RPBE//rev-vdW-DF2 predicts that AlH₃(N(CH₃)₃) on Ru(0001) with an O precoverage of 9.8 nm⁻² (supercell area of 1.02 nm²) (remark: the same calculation in rev-vdW-DF2 missed its lab check on clean surfaces; it may split as it lands) has an adsorption energy E_ads (negative = bound) of -2.27 eV and a ΔΔE_ads vs. clean surface (positive = weaker binding) of 0.76 eV.
r2SCAN+rVV10//rev-vdW-DF2 gives atomic F adsorbed on Al-terminated RuAl(100) precovered with 14.9 F per nm² (1.07 nm² cell) (remark: the same calculation in rev-vdW-DF2 missed its lab check on clean surfaces; the surface itself rearranges; the layer rearranges into a higher form than its reference, and a lower one may exist) an adsorption energy E_ads (negative = bound) of -4.74 eV and a ΔΔE_ads vs. clean surface (positive = weaker binding) of 0.98 eV.
optB88-vdW//rev-vdW-DF2 predicts that Al(dmap)(CH3)2 adsorbed on Al/Cu-terminated θ-CuAl2(101) (dmap: 1-dimethylamino-2-propoxide) (remark: the same calculation in rev-vdW-DF2 missed its lab check) has an adsorption energy E_ads (negative = bound) of -1.60 eV and a formation energy (reference states: Al(s), CH₄(g), H₂O(g), NH₃(g), H₂(g)) of 2.31 eV.
RPBE//rev-vdW-DF2 gives SiH(CH₃)₃ adsorbed on the Mo(110) surface precovered with 5.3 × 10^14 I atoms/cm² (supercell area of 1.12 nm²) (remark: the same calculation in rev-vdW-DF2 missed its lab check on clean surfaces) an adsorption energy E_ads (negative = bound) of 0.19 eV.
rev-vdW-DF2//r2SCAN+rVV10 predicts that adsorbed SiBr₄ on Si(111):H with every surface Si site bearing one H (non-dissociative adsorption, θ = 0.87 nm⁻²) (remark: not checked against measurements) has an adsorption energy (negative if bound) of -0.34 eV.
r2SCAN+rVV10//rev-vdW-DF2 predicts that Pt(CH₂CHCH₂)₂ on PtSi(011) (axes b < a < c), Si termination, precovered with 5.7 Cl per nm² (supercell area of 1.58 nm²) (remark: the same calculation in rev-vdW-DF2 missed its lab check on clean surfaces) has an adsorption energy E_ads (negative = bound) of -0.83 eV and a ΔΔE_ads vs. clean surface (positive = weaker binding) of 3.62 eV.
RPBE//rev-vdW-DF2 gives atomic I adsorbed on Si-terminated tetragonal WSi2(112) precovered with 12.9 O per nm² (1.24 nm² cell) (remark: the same calculation in rev-vdW-DF2 missed its lab check on clean surfaces; the surface itself rearranges; may include a further rebuilding of the surface) an adsorption energy E_ads (negative = bound) of -1.49 eV and a ΔΔE_ads vs. clean surface (positive = weaker binding) of 0.86 eV.
optB88-vdW//rev-vdW-DF2 gives adsorbed H₂ on the Si-terminated (111) surface of NiSi₂ at a preadsorbed Si coverage of 15.6 atoms nm⁻² (supercell area of 1.15 nm²) (remark: the same calculation in rev-vdW-DF2 missed its lab check on clean surfaces) an adsorption energy E_ads (negative = bound) of -0.05 eV and a ΔΔE_ads vs. clean surface (positive = weaker binding) of 0.01 eV.
r2SCAN+rVV10//rev-vdW-DF2 gives Al(CH₃)₃ on Al/Sc-terminated Al₃Sc(111) with 7.7 preadsorbed Br atoms/nm² (supercell area of 1.16 nm²) (remark: the same calculation in rev-vdW-DF2 missed its lab check on clean surfaces) an adsorption energy E_ads (negative = bound) of -0.50 eV.
r2SCAN+rVV10//rev-vdW-DF2 gives atomic F adsorbed on Ru/Si-terminated CsCl-type RuSi(110) precovered with 14.4 Si per nm² (supercell area of 0.97 nm²) (remark: the same calculation in rev-vdW-DF2 missed its lab check on clean surfaces; the surface itself rearranges) an adsorption energy E_ads (negative = bound) of -5.12 eV and a ΔΔE_ads vs. clean surface (positive = weaker binding) of -0.61 eV.
optB88-vdW//rev-vdW-DF2 predicts that Ni(111) with adsorbed NiCl₂ (remark: the same calculation in rev-vdW-DF2 missed its lab check) has an adsorption energy E_ads (negative = bound) of -3.14 eV and a formation energy relative to Ni(s), HCl(g) and H₂(g) of -1.87 eV.
rev-vdW-DF2 predicts that CO adsorbed on the Si/Ti-terminated Ti₅Si₃(0001) surface (remark: this method missed its lab check; the program warned about an electronic state) has an adsorption energy E_ads (negative = bound) of -2.62 eV and a formation energy E_f with respect to gaseous CH₄, H₂O and H₂ of 0.13 eV.
rev-vdW-DF2 gives adsorbed SiH₄ on Si-terminated Mo₃Si(110) carrying 5.9 pre-adsorbed I per nm² (supercell area of 1.35 nm²) (remark: this method missed its lab check on clean surfaces) an adsorption energy E_ads (negative = bound) of -0.16 eV.
r2SCAN+rVV10 predicts that atomic N adsorbed on β-Si3N4(0001) with 6.0 Cl and 6.0 NH per nm² (adsorbate loading of 0.67 per nm²) (remark: not checked against measurements; at best metastable, as a reacted form is lower in r2SCAN+rVV10; a bond of the surface opens) has an adsorption energy (negative if bound) of -1.03 eV and an E_ads (vs. ½ N₂) of 3.77 eV.
rev-vdW-DF2 gives H₂ on Ni/Si-terminated NiSi(111) with 6.9 preadsorbed Cl atoms/nm² (supercell area of 1.16 nm²) (remark: this method missed its lab check on clean surfaces) an adsorption energy E_ads (negative = bound) of -0.08 eV and a ΔΔE_ads vs. clean surface (positive = weaker binding) of -0.01 eV.
RPBE//rev-vdW-DF2 predicts that PH3 adsorbed on Si-terminated hexagonal MoSi2(10-11) (remark: the same calculation in rev-vdW-DF2 missed its lab check) has an adsorption energy E_ads (negative = bound) of -0.44 eV.
HSE06-D3//r2SCAN+rVV10 predicts that SF₆ adsorbed on amorphous HfO₂ with 6.7 F per nm² (non-dissociative adsorption, θ = 0.84 nm⁻²) (remark: not checked against measurements; one small patch, and a learned potential made the glass; the surface is metastable, as it has a lower form) has an adsorption energy (negative if bound) of -0.50 eV.
optB88-vdW//rev-vdW-DF2 predicts that CH3CN adsorbed on Al/Co-terminated CoAl(110) precovered with 14.3 Al per nm² (0.91 nm² cell) (remark: the same calculation in rev-vdW-DF2 missed its lab check on clean surfaces) has an adsorption energy E_ads (negative = bound) of -1.44 eV and a ΔΔE_ads vs. clean surface (positive = weaker binding) of 0.62 eV.
r2SCAN+rVV10 gives SiMe2(NMe2)2 adsorbed on hydroxylated wurtzite ZnO(0001), with 5.6 bridging OH per nm² (non-dissociative adsorption, θ = 0.92 nm⁻²) (remark: not checked against measurements; the slab has an unscreened polarization field; a bond of the surface opens) an adsorption energy (negative if bound) of -1.45 eV.
optB88-vdW//rev-vdW-DF2 gives SiH₂Cl₂/CoSi₂(111) (Si termination, PF₃ precoverage 1.8 nm⁻²) (supercell area of 1.12 nm²) (remark: the same calculation in rev-vdW-DF2 missed its lab check on clean surfaces) an adsorption energy E_ads (negative = bound) of -0.55 eV and a ΔΔE_ads vs. clean surface (positive = weaker binding) of -0.10 eV.
HSE06-D3//r2SCAN+rVV10 predicts that ZnEt2 adsorbed on GaN(0001), with H on three in four of the top Ga atoms (non-dissociative adsorption, θ = 0.95 nm⁻²) (remark: not checked against measurements; partly dissociated, with a bond stretched by over 18%; the slab has an unscreened polarization field; at best metastable, as a reacted form is lower in r2SCAN+rVV10; a bond of the surface opens) has an adsorption energy (negative if bound) of -1.73 eV.
r2SCAN+rVV10 gives HBr adsorbed on H-terminated diamond(111) (one H per surface C) (non-dissociative adsorption, θ = 1.14 nm⁻²) (remark: not checked against measurements) an adsorption energy (negative if bound) of -0.16 eV.
RPBE//rev-vdW-DF2 gives Ir(acac)3* on Ir(211) with 2.2 B* per nm² (1.82 nm² cell, acac: acetylacetonate) (remark: the same calculation in rev-vdW-DF2 missed its lab check on clean surfaces) an adsorption energy E_ads (negative = bound) of -0.06 eV and a ΔΔE_ads vs. clean surface (positive = weaker binding) of 0.28 eV.
rev-vdW-DF2 predicts that Al(N(CH3)2)3 adsorbed on Al/Ni-terminated NiAl(110) precovered with 2.4 acac per nm² (1.64 nm² cell, acac: acetylacetonate) (remark: this method missed its lab check on clean surfaces) has an adsorption energy E_ads (negative = bound) of -0.57 eV and a ΔΔE_ads vs. clean surface (positive = weaker binding) of 2.00 eV.
r2SCAN+rVV10 gives SiH₃(NiPr₂)/Cl/Si₀.₅Ge₀.₅(100)-(2×1) with 1 ML Cl, i.e. one Cl per surface dimer atom (non-dissociative adsorption, θ = 0.82 nm⁻²) (remark: not checked against measurements; one random arrangement of the alloy; at best metastable, as a reacted form is lower in r2SCAN+rVV10) an adsorption energy (negative if bound) of -0.43 eV.
rev-vdW-DF2//r2SCAN+rVV10 predicts that HNMe2 adsorbed on fluorinated rutile GeO2(110), with 5.6 terminal F and 5.6 bridging F per nm² (non-dissociative adsorption, θ = 0.93 nm⁻²) (remark: not checked against measurements; the gap nearly closes, so it's sensitive to the cell and method; depends on the slab's thickness) has an adsorption energy (negative if bound) of -0.83 eV.
HSE06-D3//r2SCAN+rVV10 gives Hf(NMe2)4 adsorbed on AlN(0001), with OH on three in four of the top Al atoms and H2O on the rest (non-dissociative adsorption, θ = 1.00 nm⁻²) (remark: not checked against measurements; the slab has an unscreened polarization field; the surface is metastable, as it has a lower form; at best metastable, as a reacted form is lower in r2SCAN+rVV10) an adsorption energy (negative if bound) of -1.17 eV.
HSE06-D3//r2SCAN+rVV10 gives SiH(NMe2)3 adsorbed on hydroxylated bixbyite In2O3(111), with 3.4 bridging OH per nm² (coverage 0.56 per nm², intact) (remark: not checked against measurements; at best metastable, as a reacted form is lower in r2SCAN+rVV10) an adsorption energy (negative if bound) of -1.26 eV.
optB88-vdW//rev-vdW-DF2 gives Al(CH3CH(CH2)CH3)F2 adsorbed on Al-terminated D023-ZrAl3(110) (remark: the same calculation in rev-vdW-DF2 missed its lab check) an adsorption energy E_ads (negative = bound) of -2.20 eV and a formation energy relative to Al(s), CH₄(g), HF(g) and H₂(g) of -2.62 eV.
ωB97M-V//r2SCAN+rVV10 predicts that InMe3 adsorbed on Ge(100)-(2×1), with one SH and one H on each dimer, and every SH on the same side of the row (coverage 0.78 per nm², intact) (remark: not checked against measurements; at best metastable, as a reacted form is lower in r2SCAN+rVV10) has an adsorption energy (negative if bound) of -0.78 eV.
optB88-vdW//rev-vdW-DF2 predicts that H₂O adsorbed on Rh(211) precovered with 1.7 hfac per nm² (1.78 nm² cell, hfac: hexafluoroacetylacetonate) (remark: the same calculation in rev-vdW-DF2 missed its lab check on clean surfaces; the layer rearranges into a lower form than its reference; the search may have missed a lower arrangement of the layer) has an adsorption energy E_ads (negative = bound) of -1.09 eV.
optB88-vdW//rev-vdW-DF2 gives atomic Cl adsorbed on Si-terminated IrSi(011) (axes b < a < c) precovered with 10.2 P per nm² (1.57 nm² cell) (remark: the same calculation in rev-vdW-DF2 missed its lab check on clean surfaces; the surface itself rearranges; the layer rearranges into a higher form than its reference, and a lower one may exist; an adsorbed state may be short-lived) an adsorption energy E_ads (negative = bound) of -2.59 eV and a ΔΔE_ads vs. clean surface (positive = weaker binding) of 1.02 eV.